Computed values

We ran DD-PBE0 on HSE06 geometries on the manganese-fluorine pair (Mn$_{\mathrm{Ga}}$–F$_{\mathrm{i}}$) in wurtzite gallium nitride (space group No. 186) (charge +2, spin 1/2, about Cs symmetry, nucleus: Ga with 4 N at 1.93 to 2.00 Å, 3.21 Å from the atom with the most spin, mean of 2 alike) (remark: may be spin-contaminated; the isotropic part lacks core polarization) and found that its isotropic ⁶⁹Ga hyperfine coupling a is 28.1 MHz and its axial ⁶⁹Ga hyperfine coupling b (A∥ = a + 2b) is 1.45 MHz.

We ran DD-PBE0 on HSE06 geometries on the magnesium-tin pair (Mg$_{\mathrm{Ga}}$–Sn$_{\mathrm{Ga}}$) in beta-gallium oxide (charge +1, spin 1/2, on the Ga site with 6 O at a mean 2.00 Å and the Ga site with 6 O at a mean 2.00 Å, about C1 symmetry, nucleus: Ga with 6 O at 1.93 to 2.09 Å, 2.09 Å from the atom with the most spin) (remark: the isotropic part lacks core polarization) and found that its isotropic ⁶⁹Ga hyperfine coupling a is -40.7 MHz and its axial ⁶⁹Ga hyperfine coupling b (A∥ = a + 2b) is -0.33 MHz.

When tungsten replacing gallium (W$_{\mathrm{Ga}}$) in cubic gallium arsenide (charge +1, spin 1, about Td symmetry, nucleus: Ga with 4 As at 2.45 to 2.46 Å, 8.01 Å from the atom with the most spin, mean of 12 alike) is calculated with DFT-HSE06 (remark: the isotropic part lacks core polarization), the isotropic ⁶⁹Ga hyperfine coupling a is 2.08 MHz and the axial ⁶⁹Ga hyperfine coupling b (A∥ = a + 2b) is 0.13 MHz.